DFT results

| formula | space group | system | method | result |
|---|---|---|---|---|
| Cu<sub>6</sub>AsPS<sub>8</sub> | Pm | - | PET-OMat-S (machine-learned potential) | B<sub>0</sub> 73 GPa |
| (11-20)-oriented CuPt-ordered Ga<sub>0.5</sub>Al<sub>0.5</sub>As surface | - | 10.1 Å film | PBEsol | valence band maximum below the vacuum level 5.16 eV |